## Ag2IrF6 (space group C2/m)
HSE06 results
calculated band gap: 1.68 eV

## HK2NO6S2 (space group C2/c)
HSE06 results
calculated band gap: 7.16 eV